Relaxed structures from a DFT study of a free-standing (001) film of 6 cation layers cut from monoclinic (P21/c) HfO2; 2×1 cell, bare, doped with 1 Be for Hf and 1 O vacancy per 53 Å² cell

They can include metastable forms, forms that only their symmetry keeps from distorting, and reference structures, such as a clean host or a free molecule. Many lattices were held, and may come from another functional. Learned potentials proposed many of the starting structures, and made any amorphous part.

A film (1 Be, 23 Hf and 47 O atoms), relaxed in r2SCAN+rVV10:
71
Lattice="10.1736 0 0 0 5.1829 0 0 0 29.2" pbc="T T F"
O 4.044 1.482 7.009
O 9.128 1.483 7.011
O 1.26 4.14 7.349
O 6.35 4.137 7.344
Hf 2.818 0.209 7.919
Hf 7.904 0.208 7.919
Hf 0.087 2.739 8.16
Hf 5.175 2.739 8.158
O 1.586 1.517 8.667
O 6.67 1.512 8.672
O 3.598 3.843 9.066
O 8.684 3.845 9.068
O 3.956 1.18 9.576
O 9.042 1.181 9.577
O 0.821 3.487 10.084
O 5.913 3.494 10.077
Hf 2.486 2.34 10.478
Hf 7.57 2.339 10.479
Hf 4.728 4.923 10.861
Hf 9.817 4.925 10.862
O 1.282 0.907 11.243
O 6.358 0.918 11.255
O 3.154 3.84 11.802
O 8.24 3.839 11.804
O 3.613 1.311 12.142
O 8.695 1.312 12.142
O 0.389 4.239 12.742
O 5.487 4.218 12.734
Hf 2.071 0.198 13.087
Hf 7.156 0.193 13.089
Hf 4.291 2.775 13.5
Hf 9.365 2.787 13.497
O 0.872 1.654 13.83
O 5.948 1.621 13.867
O 2.732 3.886 14.449
O 7.808 3.892 14.46
O 8.282 1.246 14.743
O 3.197 1.227 14.75
O 5.054 3.471 15.36
O 10.142 3.494 15.353
Hf 6.717 2.318 15.724
Hf 1.647 2.359 15.686
Hf 3.851 4.915 16.128
Hf 8.951 4.95 16.098
O 0.444 0.916 16.443
O 5.529 0.865 16.495
O 2.294 3.813 17.062
O 7.403 3.837 17.068
O 2.76 1.282 17.386
O 7.84 1.319 17.39
O 4.656 4.129 17.94
O 9.693 4.295 17.948
Hf 6.358 0.056 18.329
Hf 1.14 0.29 18.342
Hf 3.378 2.778 18.717
Hf 8.483 2.857 18.772
O 5.004 1.414 19.115
O 0.015 1.793 19.08
O 6.807 3.656 19.617
O 1.972 4.026 19.585
O 7.543 1.089 20.083
O 2.294 1.381 20.113
O 9.329 3.999 20.51
O 4.296 3.47 20.569
Be 8.921 0.338 20.818
Hf 5.795 2.109 20.758
Hf 0.682 2.718 20.98
Hf 3.118 4.964 21.198
O 9.779 1.272 21.678
O 4.711 0.876 21.851
O 1.859 3.86 22.191

A film (1 Be, 23 Hf and 47 O atoms), relaxed in r2SCAN+rVV10:
71
Lattice="10.1736 0 0 0 5.1829 0 0 0 29.2" pbc="T T F"
O 4.033 1.51 6.989
O 9.123 1.508 6.988
O 1.27 4.157 7.298
O 6.354 4.159 7.301
Hf 2.808 0.236 7.895
Hf 7.895 0.237 7.895
Hf 0.089 2.773 8.123
Hf 5.174 2.773 8.125
O 1.563 1.527 8.66
O 6.652 1.531 8.656
O 3.603 3.878 9.035
O 8.691 3.877 9.031
O 3.941 1.217 9.559
O 9.027 1.216 9.56
O 0.845 3.556 10.019
O 5.928 3.551 10.024
Hf 2.473 2.371 10.459
Hf 7.56 2.371 10.458
Hf 4.728 4.954 10.829
Hf 9.816 4.952 10.828
O 1.242 0.983 11.261
O 6.335 0.976 11.254
O 3.158 3.873 11.773
O 8.247 3.873 11.767
O 3.593 1.336 12.128
O 8.681 1.335 12.133
O 0.428 4.203 12.665
O 5.509 4.213 12.671
Hf 2.059 0.223 13.074
Hf 7.146 0.222 13.074
Hf 4.283 2.814 13.472
Hf 9.372 2.812 13.472
O 0.813 1.598 13.897
O 5.908 1.612 13.881
O 2.732 3.911 14.431
O 7.826 3.908 14.414
O 3.179 1.269 14.73
O 8.259 1.267 14.748
O 0.024 3.607 15.269
O 5.095 3.588 15.275
Hf 1.63 2.381 15.697
Hf 6.701 2.375 15.696
Hf 3.855 4.969 16.106
Hf 8.96 4.961 16.096
O 5.452 1.023 16.569
O 0.313 1.091 16.589
O 2.305 3.884 17.047
O 7.428 3.863 17.01
O 2.727 1.347 17.331
O 7.808 1.284 17.376
O 4.736 4.109 17.849
O 9.839 4.092 17.884
Hf 6.3 0.152 18.325
Hf 1.18 0.292 18.384
Hf 8.62 2.727 18.667
Hf 3.34 2.881 18.715
O 4.79 1.322 19.306
O 9.849 1.207 19.363
O 7.097 3.806 19.531
O 2.2 4.272 19.629
O 2.223 1.588 19.918
O 7.239 1.161 20.078
O 9.452 3.316 20.546
O 4.484 3.733 20.455
Hf 3.627 0.363 20.679
Be 9.913 1.857 20.852
Hf 5.973 2.536 21.059
Hf 8.288 4.816 21.169
O 9.504 0.913 21.947
O 4.747 1.28 21.996
O 7.013 3.737 22.212

A film (1 Be, 23 Hf and 47 O atoms), relaxed in r2SCAN+rVV10:
71
Lattice="10.1736 0 0 0 5.1829 0 0 0 29.2" pbc="T T F"
O 3.992 1.422 7.003
O 9.085 1.419 6.99
O 1.229 4.069 7.313
O 6.306 4.075 7.314
Hf 2.768 0.146 7.908
Hf 7.856 0.148 7.897
Hf 0.048 2.68 8.131
Hf 5.131 2.685 8.138
O 1.526 1.44 8.669
O 6.618 1.449 8.655
O 8.648 3.785 9.033
O 3.559 3.789 9.052
O 3.901 1.127 9.576
O 8.991 1.124 9.557
O 0.796 3.455 10.038
O 5.881 3.454 10.042
Hf 2.432 2.28 10.474
Hf 7.524 2.282 10.457
Hf 4.683 4.862 10.843
Hf 9.778 4.867 10.835
O 6.3 0.876 11.245
O 1.212 0.881 11.264
O 3.112 3.781 11.79
O 8.206 3.786 11.767
O 8.647 1.251 12.122
O 3.552 1.248 12.156
O 0.376 4.134 12.69
O 5.456 4.136 12.695
Hf 2.02 0.134 13.096
Hf 7.108 0.134 13.062
Hf 4.229 2.734 13.493
Hf 9.34 2.717 13.473
O 0.792 1.524 13.891
O 5.872 1.541 13.863
O 2.683 3.83 14.449
O 7.792 3.831 14.408
O 8.223 1.196 14.714
O 3.147 1.178 14.794
O 5.031 3.476 15.313
O 10.148 3.472 15.308
Hf 1.609 2.276 15.739
Hf 6.644 2.275 15.673
Hf 8.947 4.9 16.04
Hf 3.799 4.864 16.169
O 5.455 0.877 16.544
O 0.352 0.934 16.561
O 7.374 3.8 16.991
O 2.327 3.684 17.071
O 7.805 1.264 17.327
O 2.7 1.163 17.501
O 4.729 4.03 17.914
O 9.656 4.221 17.876
Hf 6.357 0.018 18.319
Hf 0.969 0.261 18.522
Hf 8.457 2.741 18.603
Hf 3.413 2.717 18.732
O 5.037 1.347 19.216
O 0.063 1.956 19.152
O 7.019 3.714 19.616
O 2.208 4.152 19.563
O 7.649 1.188 20
O 2.358 1.556 20.27
O 9.941 4.68 20.364
O 4.488 3.552 20.555
Be 9.141 0.802 20.757
Hf 5.928 2.181 20.773
Hf 0.841 3.056 20.999
Hf 3.35 5.12 21.165
O 9.651 1.887 21.718
O 4.921 0.97 21.93
O 2.08 4.102 22.21

A film (1 Be, 23 Hf and 47 O atoms), relaxed in r2SCAN+rVV10:
71
Lattice="10.1736 0 0 0 5.1829 0 0 0 29.2" pbc="T T F"
O 3.918 1.417 7.011
O 9.016 1.413 6.993
O 1.176 4.056 7.287
O 6.249 4.065 7.295
Hf 2.693 0.143 7.913
Hf 7.783 0.146 7.898
Hf 5.068 2.69 8.129
Hf 10.162 2.684 8.119
O 1.438 1.421 8.69
O 6.534 1.435 8.667
O 3.504 3.795 9.045
O 8.593 3.788 9.023
O 3.82 1.137 9.588
O 8.912 1.128 9.565
O 0.76 3.494 9.995
O 5.837 3.484 10.011
Hf 2.354 2.282 10.484
Hf 7.45 2.284 10.461
Hf 4.623 4.864 10.834
Hf 9.711 4.862 10.824
O 1.105 0.927 11.313
O 6.209 0.914 11.278
O 3.062 3.784 11.782
O 8.157 3.78 11.756
O 8.571 1.232 12.134
O 3.47 1.239 12.169
O 0.363 4.056 12.625
O 5.422 4.106 12.651
Hf 1.945 0.118 13.1
Hf 7.027 0.148 13.083
Hf 4.185 2.735 13.489
Hf 9.29 2.704 13.458
O 5.79 1.521 13.923
O 0.661 1.415 13.993
O 2.624 3.811 14.445
O 7.761 3.813 14.383
O 8.141 1.189 14.736
O 3.059 1.189 14.793
O 10.139 3.544 15.219
O 5.016 3.578 15.234
Hf 6.624 2.359 15.714
Hf 1.52 2.265 15.752
Hf 3.741 4.874 16.142
Hf 8.853 4.871 16.051
O 5.294 1.078 16.612
O 0.092 1.104 16.768
O 7.236 3.992 16.893
O 2.258 3.703 17.04
O 2.55 1.129 17.45
O 7.809 1.427 17.36
O 9.707 3.806 17.741
Be 9.28 2.18 17.838
O 4.73 3.982 17.797
Hf 6.293 0.12 18.17
Hf 0.886 5.1 18.493
Hf 3.493 2.608 18.643
O 9.906 1.591 19.21
O 4.859 1.179 19.281
O 2.36 4.085 19.518
O 7.182 0.388 19.971
O 2.455 1.569 20.239
O 4.797 3.573 20.392
O 0.006 4.451 20.367
Hf 9.009 0.932 20.873
Hf 5.983 2.005 20.883
Hf 3.616 5.128 21.008
Hf 1.259 3.026 21.136
O 7.784 2.427 21.462
O 4.916 0.958 22.089
O 0.187 1.712 22.069
O 2.458 4.115 22.207

A film (1 Be, 23 Hf and 47 O atoms), relaxed in r2SCAN+rVV10:
71
Lattice="10.1736 0 0 0 5.1829 0 0 0 29.2" pbc="T T F"
O 4.021 1.574 7.003
O 9.115 1.569 7.005
O 1.245 4.223 7.339
O 6.327 4.23 7.347
Hf 2.8 0.296 7.912
Hf 7.889 0.297 7.915
Hf 0.071 2.827 8.154
Hf 5.156 2.826 8.155
O 1.564 1.597 8.67
O 6.659 1.608 8.659
O 3.579 3.934 9.063
O 8.667 3.93 9.062
O 3.938 1.269 9.566
O 9.026 1.267 9.573
O 0.811 3.587 10.071
O 5.886 3.568 10.083
Hf 2.468 2.428 10.472
Hf 7.556 2.428 10.474
Hf 4.709 5.012 10.854
Hf 9.801 5.012 10.86
O 6.356 0.986 11.229
O 1.25 1.015 11.258
O 3.132 3.927 11.802
O 8.225 3.93 11.797
O 3.593 1.398 12.121
O 8.683 1.402 12.144
O 0.383 4.308 12.732
O 5.454 4.33 12.738
Hf 2.054 0.29 13.087
Hf 7.141 0.277 13.072
Hf 4.262 2.865 13.485
Hf 9.366 2.866 13.506
O 5.952 1.746 13.808
O 0.844 1.712 13.878
O 7.792 3.97 14.443
O 2.702 3.969 14.461
O 3.194 1.309 14.706
O 8.252 1.314 14.752
O 5.011 3.529 15.352
O 10.129 3.602 15.36
Hf 6.669 2.413 15.678
Hf 1.672 2.453 15.725
Hf 3.796 5.01 16.133
Hf 8.908 5.015 16.086
O 5.555 0.894 16.416
O 0.321 1.09 16.49
O 7.409 3.875 17.041
O 2.17 3.992 17.051
O 2.737 1.371 17.275
O 7.835 1.339 17.435
O 4.647 4.229 17.916
O 9.722 4.303 18.004
Hf 1.257 0.303 18.136
Hf 6.271 0.192 18.285
Hf 8.557 2.845 18.657
Be 4.351 3.011 18.753
O 5.108 1.703 18.972
O 0.028 1.694 19.105
O 6.964 3.799 19.585
O 1.855 0.419 20.235
O 7.186 1.045 20.246
O 4.079 3.442 20.289
O 9.226 3.318 20.682
Hf 5.621 2.166 20.958
Hf 0.428 1.892 21.083
Hf 7.898 4.625 21.323
Hf 3.041 4.604 21.406
O 4.464 0.807 21.851
O 1.777 3.136 21.949
O 9.412 0.652 22.012
O 6.562 3.454 22.197

A film (1 Be, 23 Hf and 47 O atoms), relaxed in r2SCAN+rVV10:
71
Lattice="10.1736 0 0 0 5.1829 0 0 0 29.2" pbc="T T F"
O 4.085 1.586 7.019
O 9.168 1.587 7.009
O 1.314 4.238 7.33
O 6.395 4.239 7.338
Hf 2.857 0.311 7.923
Hf 7.942 0.315 7.918
Hf 0.136 2.847 8.149
Hf 5.218 2.85 8.159
O 1.619 1.612 8.677
O 6.702 1.611 8.682
O 3.646 3.952 9.066
O 8.735 3.955 9.057
O 3.991 1.291 9.592
O 9.078 1.293 9.576
O 0.882 3.616 10.053
O 5.967 3.62 10.068
Hf 2.522 2.447 10.487
Hf 7.609 2.447 10.48
Hf 9.858 5.026 10.849
Hf 4.776 5.033 10.867
O 1.303 1.037 11.263
O 6.387 1.05 11.281
O 3.206 3.949 11.8
O 8.29 3.941 11.793
O 8.735 1.398 12.142
O 3.643 1.42 12.171
O 0.467 4.291 12.69
O 5.536 4.325 12.733
Hf 2.11 0.288 13.091
Hf 7.188 0.322 13.109
Hf 4.327 2.901 13.518
Hf 9.426 2.872 13.47
O 0.892 1.692 13.879
O 5.98 1.745 13.901
O 7.88 3.978 14.431
O 2.77 4 14.457
O 8.31 1.336 14.759
O 3.23 1.358 14.797
O 0.045 3.605 15.277
O 5.115 3.673 15.35
Hf 1.651 2.417 15.728
Hf 6.8 2.532 15.728
Hf 8.988 4.989 16.104
Hf 3.897 5.066 16.142
O 0.445 0.974 16.514
O 5.511 1.164 16.532
O 2.413 3.884 17.04
O 7.304 4.161 16.978
O 7.98 1.616 17.416
O 2.746 1.319 17.475
O 9.786 3.97 17.807
O 4.734 4.344 18.022
Be 9.23 2.49 18.118
Hf 6.417 0.375 18.207
Hf 1.136 0.106 18.365
Hf 3.521 2.859 18.662
O 10.059 1.547 19.029
O 5.162 1.728 19.108
O 1.909 3.74 19.572
O 6.975 0.47 20.248
O 2.049 1.002 20.219
O 9.293 3.62 20.431
O 4.175 3.349 20.656
Hf 0.487 2.236 20.94
Hf 5.552 1.935 21.112
Hf 2.833 4.649 21.324
Hf 8.17 4.677 21.486
O 9.519 0.944 21.937
O 4.341 0.689 22.008
O 6.866 3.184 21.972
O 1.543 3.458 22.191

A film (1 Be, 23 Hf and 47 O atoms), relaxed in r2SCAN+rVV10:
71
Lattice="10.1736 0 0 0 5.1829 0 0 0 29.1" pbc="T T F"
O 9.189 1.55 7.003
O 4.093 1.553 7.004
O 1.322 4.203 7.33
O 6.406 4.208 7.333
Hf 2.869 0.278 7.912
Hf 7.961 0.277 7.91
Hf 0.145 2.811 8.148
Hf 5.233 2.81 8.147
O 1.629 1.574 8.675
O 6.728 1.584 8.658
O 3.658 3.918 9.055
O 8.743 3.913 9.054
O 4.006 1.255 9.573
O 9.097 1.252 9.574
O 0.891 3.58 10.062
O 5.969 3.56 10.065
Hf 2.535 2.411 10.474
Hf 7.627 2.409 10.472
Hf 4.782 4.989 10.847
Hf 9.878 4.999 10.856
O 6.421 0.977 11.231
O 1.316 1.011 11.274
O 3.212 3.901 11.791
O 8.306 3.914 11.788
O 3.661 1.36 12.142
O 8.752 1.388 12.15
O 0.46 4.294 12.727
O 5.545 4.287 12.711
Hf 2.112 0.287 13.109
Hf 7.217 0.254 13.071
Hf 4.345 2.839 13.464
Hf 9.434 2.862 13.507
O 6.021 1.701 13.818
O 0.915 1.714 13.899
O 2.802 3.95 14.432
O 7.873 3.964 14.439
O 3.239 1.307 14.774
O 8.339 1.315 14.767
O 5.111 3.517 15.301
O 0.043 3.632 15.347
Hf 6.752 2.371 15.693
Hf 1.734 2.501 15.744
Hf 3.924 4.953 16.096
Hf 8.997 5.028 16.113
O 5.627 0.847 16.396
O 0.422 1.13 16.517
O 7.514 3.839 17.01
O 2.221 4.143 16.972
O 7.877 1.286 17.456
O 2.848 1.627 17.485
O 4.682 4.025 17.832
O 9.81 4.314 18.022
Hf 1.337 0.351 18.184
Hf 6.273 0.042 18.28
Be 4.046 2.627 18.392
Hf 8.627 2.82 18.635
O 5.064 1.524 18.865
O 0.085 1.698 19.117
O 6.96 3.638 19.519
O 3.829 3.196 20.117
O 7.035 0.849 20.244
O 1.743 0.259 20.273
O 9.127 3.165 20.711
Hf 5.435 2.008 20.829
Hf 0.333 1.744 21.138
Hf 7.747 4.46 21.32
Hf 2.961 4.367 21.353
O 4.344 0.618 21.744
O 9.266 0.499 21.999
O 1.669 2.969 22.013
O 6.328 3.314 22.097

A film (1 Be, 23 Hf and 47 O atoms), relaxed in r2SCAN+rVV10:
71
Lattice="10.1736 0 0 0 5.1829 0 0 0 29.3" pbc="T T F"
O 3.95 1.367 7.04
O 9.051 1.379 6.975
O 1.242 4.004 7.248
O 6.294 4.019 7.276
Hf 2.72 0.097 7.935
Hf 7.817 0.115 7.881
Hf 0.033 2.656 8.09
Hf 5.115 2.656 8.127
O 1.444 1.362 8.714
O 6.558 1.38 8.683
O 3.556 3.747 9.048
O 8.663 3.78 8.983
O 8.944 1.127 9.55
O 3.828 1.084 9.632
O 0.845 3.518 9.931
O 5.89 3.453 9.993
Hf 7.469 2.223 10.477
Hf 2.378 2.26 10.492
Hf 9.782 4.858 10.774
Hf 4.655 4.796 10.851
O 6.231 0.855 11.305
O 1.11 0.97 11.373
O 8.234 3.776 11.702
O 3.101 3.724 11.794
O 8.586 1.219 12.121
O 3.492 1.166 12.231
O 0.449 4.013 12.533
O 5.48 3.963 12.628
Hf 7.108 0.007 13.066
Hf 1.952 0.117 13.16
Hf 9.343 2.726 13.415
Hf 4.205 2.655 13.513
O 5.765 1.282 13.955
O 0.587 1.365 14.082
O 7.681 3.548 14.256
O 2.757 3.846 14.426
O 8.282 0.942 14.718
O 3.007 1.26 14.889
O 0.026 3.853 15.053
Be 9.75 0.264 15.208
O 5.167 3.492 15.262
Hf 6.767 2.176 15.509
Hf 1.387 2.533 15.906
Hf 3.966 4.912 16.01
O 0.198 0.957 16.487
O 5.403 1.04 16.568
O 2.457 4.01 17.014
O 7.525 1.913 17.418
O 2.455 1.546 17.641
O 0.103 3.5 17.672
O 4.82 4.223 17.904
Hf 1.018 0.108 18.163
Hf 6.174 0.541 18.399
Hf 8.797 2.754 18.737
Hf 3.418 3.012 18.796
O 7.602 4.407 19.008
O 9.828 1.058 19.311
O 4.881 1.663 19.421
O 2.194 4.41 19.632
O 7.35 1.619 20.134
O 9.73 3.707 20.421
O 2.353 1.81 20.468
O 4.549 3.978 20.526
Hf 8.563 0.122 20.923
Hf 5.866 2.639 21.154
Hf 3.293 0.151 21.275
Hf 0.927 2.751 21.446
O 7.198 4.079 21.761
O 9.833 1.294 22.019
O 4.714 1.359 22.126
O 2.059 4.172 22.325

A film (1 Be, 23 Hf and 47 O atoms), relaxed in r2SCAN+rVV10:
71
Lattice="10.1736 0 0 0 5.1829 0 0 0 29.3" pbc="T T F"
O 4.047 1.42 7.023
O 9.126 1.429 7.006
O 6.351 4.076 7.347
O 1.265 4.081 7.351
Hf 2.82 0.148 7.931
Hf 7.905 0.152 7.917
Hf 0.087 2.681 8.158
Hf 5.179 2.682 8.167
O 6.668 1.448 8.682
O 1.585 1.457 8.674
O 3.599 3.781 9.075
O 8.687 3.789 9.066
O 3.954 1.118 9.594
O 9.045 1.125 9.564
O 0.827 3.438 10.079
O 5.919 3.441 10.081
Hf 2.483 2.289 10.479
Hf 7.578 2.278 10.484
Hf 4.744 4.866 10.879
Hf 9.816 4.872 10.858
O 1.275 0.861 11.252
O 6.364 0.865 11.274
O 3.148 3.788 11.814
O 8.243 3.796 11.806
O 8.717 1.274 12.113
O 3.59 1.259 12.162
O 5.489 4.135 12.737
O 0.385 4.19 12.74
Hf 2.033 0.15 13.087
Hf 7.21 0.118 13.104
Hf 4.265 2.73 13.48
Hf 9.336 2.732 13.534
O 5.848 1.474 13.851
O 0.894 1.634 13.86
O 7.71 3.751 14.415
O 2.744 3.848 14.47
O 8.264 1.188 14.652
O 3.193 1.192 14.809
O 5.064 3.432 15.388
O 0.009 3.493 15.358
Hf 6.785 2.261 15.489
Hf 1.646 2.341 15.685
Hf 3.891 4.884 16.087
Be 9.929 4.673 16.265
O 0.512 0.828 16.443
O 5.566 0.831 16.446
O 2.309 3.892 17.101
O 2.732 1.407 17.534
O 7.455 2.045 17.505
O 9.684 4.272 17.792
O 4.665 4.333 18.028
Hf 1.151 0.339 18.36
Hf 6.116 0.607 18.37
Hf 3.35 2.989 18.778
Hf 8.605 2.979 18.845
O 10.1 1.675 19.247
O 4.923 1.785 19.367
O 7.275 4.454 19.359
O 1.908 4.131 19.694
O 2.273 1.508 20.269
O 7.324 1.697 20.286
O 4.323 3.901 20.599
O 9.476 3.871 20.583
Hf 8.2 0.061 21.206
Hf 0.746 2.618 21.164
Hf 5.692 2.598 21.212
Hf 3.069 5.167 21.384
O 9.701 1.259 21.962
O 4.531 1.259 22.094
O 6.894 4.036 22.069
O 1.86 3.885 22.294

A film (1 Be, 23 Hf and 47 O atoms), relaxed in r2SCAN+rVV10:
71
Lattice="10.1736 0 0 0 5.1829 0 0 0 29.3" pbc="T T F"
O 4.083 1.387 7.04
O 9.167 1.398 7.002
O 1.338 4.036 7.299
O 6.4 4.041 7.328
Hf 2.852 0.116 7.938
Hf 7.938 0.129 7.91
Hf 0.142 2.667 8.129
Hf 5.226 2.66 8.162
O 1.596 1.404 8.694
O 6.691 1.405 8.7
O 8.76 3.79 9.031
O 3.656 3.757 9.072
O 3.972 1.092 9.622
O 9.072 1.135 9.576
O 0.921 3.478 10.002
O 5.974 3.426 10.059
Hf 7.59 2.229 10.506
Hf 2.514 2.27 10.49
Hf 9.878 4.859 10.81
Hf 4.766 4.817 10.878
O 6.378 0.825 11.302
O 1.278 0.91 11.307
O 3.197 3.745 11.817
O 8.321 3.775 11.753
O 3.631 1.199 12.209
O 8.711 1.23 12.162
O 0.496 4.099 12.617
O 5.554 4.027 12.703
Hf 7.228 0.013 13.102
Hf 2.076 0.135 13.128
Hf 4.324 2.665 13.531
Hf 9.436 2.746 13.466
O 5.92 1.361 13.906
O 0.851 1.55 13.93
O 7.743 3.548 14.32
O 2.828 3.833 14.452
O 8.394 0.903 14.796
O 3.16 1.214 14.86
O 0.066 3.785 15.168
O 5.165 3.404 15.392
Be 9.656 0.069 15.485
Hf 6.835 2.163 15.554
Hf 1.585 2.442 15.75
Hf 3.93 4.864 16.1
O 0.298 1.026 16.427
O 5.553 0.835 16.484
O 2.299 3.966 17.055
O 2.578 1.484 17.535
O 7.47 1.961 17.523
O 9.742 4.081 17.813
O 4.642 4.315 18.017
Hf 0.973 0.249 18.234
Hf 6.098 0.578 18.44
Hf 3.285 2.994 18.825
Hf 8.63 2.922 18.876
O 7.277 4.405 19.35
O 10.049 1.538 19.353
O 4.867 1.779 19.369
O 1.93 4.267 19.67
O 7.26 1.638 20.283
O 2.307 1.666 20.397
O 9.467 3.835 20.609
O 4.323 3.928 20.597
Hf 8.207 0.051 21.218
Hf 5.673 2.606 21.22
Hf 0.713 2.606 21.259
Hf 3.052 0.024 21.366
O 4.545 1.264 22.111
O 9.652 1.256 22.051
O 6.902 4.023 22.069
O 1.824 3.958 22.298
